Task: estimate the r²SCAN result for an O atom (bonded to 2 In and 1 Ga at 1.82 to 2.26 Å) in amorphous In-Ga-Zn-O (In:Ga:Zn = 2:3:1) (defect-free, quenched sample 2) (remark: such values missed their lab check; a learned potential made the glass).
Answer: quadrupole coupling C_Q of ¹⁷O -4.27 MHz and field-gradient asymmetry η 0.58

Task: estimate the transition-state theory on HSE06-D3(BJ)//r2SCAN+rVV10 result for H2O adsorbed on a full inhibitor layer of acetylacetone (enol) (bound by Hacac + OH* → C5H7O2* + H2O; 3.1 per nm²) on a-Ta2O5 with a surface OH coverage of 4.7 per nm² (1.27 nm² cell) (remark: r2SCAN+rVV10 missed its lab check on layers' densities and losses; one patch of a glass that a learned potential made; the slab has a lower form).
Answer: Arrhenius activation energy of molecular desorption (250 °C) 0.40 eV, log10 of the rate constant of molecular desorption in s⁻¹ (150 °C) 10.5, log10 of the rate constant of molecular desorption in s⁻¹ (250 °C) 11.5, log10 of the rate constant of molecular desorption in s⁻¹ (350 °C) 12.1 and log10 of the rate constant of molecular desorption in s⁻¹ (450 °C) 12.5

Task: estimate the RPBE result for the (31-42) twin in hcp Os (remark: the same calculation in r2SCAN missed its lab check).
Answer: grain boundary energy 2.385 J/m²

Q: What does r2SCAN+rVV10 give for a hydrogen adatom on ruthenium (0001) (remark: not checked against measurements; the program warned about an electronic state)?
A: The adsorption energy from the free atom (negative if bound) is -3.055 eV.

Task: estimate the r2SCAN-D4//ωB97X-D3(BJ) result for the gas-phase ion-pair formation e⁻ + Zr(NH2)2(NMe2) → Zr(NH2)(NMe2)⁺ + NH2⁻ + e⁻ (remark: not checked against measurements).
Answer: thermochemical threshold energy at 0 K 9.45 eV

Q: What does HSE06-D3//r2SCAN+rVV10 give for SiH2Cl2 adsorbed on the clean β-Si3N4(0001) surface (coverage 0.67 per nm², reacted: split into SiH2Cl (on N and Si) and Cl (on Si), 1 Si-Cl bond opened) (remark: not checked against measurements; the surface is metastable, as it has a lower form; other products may be lower)?
A: The reactive adsorption energy from the gas (negative if exothermic) is -4.28 eV.

Q: What does HSE06 on r2SCAN+rVV10 geometries give for cerium-doped Hf0.5Zr0.5O2, monoclinic P21/c polymorph, 6.25% cation-site doping (clamped to the polar phase's (001) plane at +2% biaxial strain, in its own lowest orientation, one quasi-random Hf15Zr15Ce2O64 cell) (remark: not checked against measurements)?
A: The highest filled level relative to the polar Pca21 film's (aligned at the anions) is 0.05 eV and the lowest empty level relative to the polar Pca21 film's (aligned at the anions) is 0.27 eV.

Q: What does r2SCAN-D4//ωB97X-D3(BJ) give for the gas-phase DEA channel InF(NH2) + e⁻ → InF + NH2⁻ (remark: not checked against measurements)?
A: The thermochemical threshold energy at 0 K is 0.35 eV.

Q: What does RPBE//rev-vdW-DF2 give for the reaction Al(acac)(CH3)* → Al(acac)* + CH3* on Al/Ir-terminated IrAl(110) (acac: acetylacetonate)?
A: The activation barrier from the adsorbed reactant is 0.05 eV.

Task: estimate the DFT-LDA result for B3-type AlN with cation-site occupancies of 25% Ca and 25% Hf (stress-free, one quasi-random Al24Ca12Hf12N48 cell) (remark: not checked against measurements).
Answer: lattice constant a 4.674 Å

Q: What does RPBE ΔSCF on r2SCAN+rVV10 geometries give for a surface Ru atom (bonded to 6 Al and 4 Ru, and to 2 C and Co of the adsorbate; 0.2 Å above the adsorbate-free surface's top heavy atom) beside intact adsorbed dicobalt hexacarbonyl tert-butylacetylene on clean RuAl(110) (coverage 1.00 per nm²) (remark: its lab check passed, but had no case like this; its calibration, in a metal, may not carry over; at best metastable, as a reacted form is lower)?
A: The core-level Ru 3d5/2 binding energy (from the Fermi level, calibrated to one measured line) is 279.34 eV.

Q: What does r²SCAN give for an excess fluorine atom in a-Ti37Al27C36 (in one cell, at the most stable site, with nearby atoms Al 1.77, Al 1.81, Al 2.56 Å away, without zero-point energy) (remark: not checked against measurements; a learned potential made the glass)?
A: The solution energy at the most stable site (per atom, from F2 gas) is -4.38 eV.

Q: What does HSE06 + Boltzmann transport with a constant relaxation time give for La2Rh2In (P4/mbm) (r2SCAN structure) (remark: the same calculation in r2SCAN missed its lab check on Hall coefficients for a constant mean free path)?
A: The ordinary weak-field Hall coefficient at 295 K (negative if electron-like) (field along a) is -3.14 ×10⁻¹⁰ m³/C, the ordinary weak-field Hall coefficient at 295 K (negative if electron-like) (field along c) is -10.5 ×10⁻¹⁰ m³/C and the ordinary weak-field Hall coefficient at 295 K (negative if electron-like) (averaged over directions) is -5.58 ×10⁻¹⁰ m³/C.

Task: estimate the r2SCAN+rVV10 result for the reaction Ge-S + HF → Ge-F + H-S of one molecule with one Ge-S bond in amorphous GeS2 network (at one 2.35 Å bond picked for a low transition state, with the attacked Ge bonded to 2 S, and the leaving S to 2 Ge at an angle of 83° to the bond) (remark: this method missed its lab check on reaction energies; a learned potential made the glass; the attacked bond doesn't fully break).
Answer: free energy of reaction (each gas at 1 bar, 25 °C) -0.13 eV, free energy of reaction (each gas at 1 bar, 400 °C) 0.38 eV and free energy of reaction (each gas at 1 bar, 900 °C) 1.04 eV

Task: estimate the r2SCAN+rVV10 result for a free-standing (110) film of 6 cation layers cut from tetragonal (P42/nmc) Hf0.5Zr0.5O2 (indexed on a 3.6 × 3.6 × 5.2 Å cell, Hf and Zr in alternate planes, with 1 × (O replaced by NH) on each face per 26 Å² cell) (remark: not checked against measurements).
Answer: energy of the crystal that it was cut from relative to the bulk monoclinic (P21/c) phase 94.9 meV per cation

Q: What does HSE give for an O vacancy with added H near the interface of SiO2 on 4H-SiC(11-20) (0.6 Å into the amorphous SiO2 from interface 1) (remark: one site in one model; the passivant doesn't stay bonded at the defect)?
A: The net spin moment (charge state -1) is 0.00 μB, the length of the H atom's shortest bond, to O (charge state -1) is 0.981 Å and the intrinsic atomic orbital (IAO) charge of the H atom (charge state -1) is 0.38 e.